| Formula | Space group | System | Functional | Remark | Result |
|---|---|---|---|---|---|
| α-quartz SiO2(10-10) with 7.6 vicinal silanols per nm² | - | surface O atom (bonded to Si, and to O of the adsorbate; 2.2 Å below the adsorbate-free surface's top heavy atom) beside adsorbed atomic O, coverage 0.76 per nm² | r²SCAN on r²SCAN+rVV10 geometries | at best metastable, as a reacted form is lower; a bond of the surface opens; less sure, as electrons probably drifted into a level that the hole pulls down | Bader charge of O with the core hole (hole charge included) -0.46 e |
| monoclinic hafnium(IV) oxide | P2$_1$/c | nearest-neighbor Y$_\text{Hf}$–Mg$_\text{Hf}$ pair, charge 0, spin 1/2, about C1 symmetry, nucleus: Mg with 6 O at 1.98 to 2.30 Å, part of the defect, 2.3 Å from the atom with the most spin | PBEsol on HSE06 geometries | the sign means little, as η is near 1 | ²⁵Mg nuclear quadrupole coupling constant -4.28 MHz |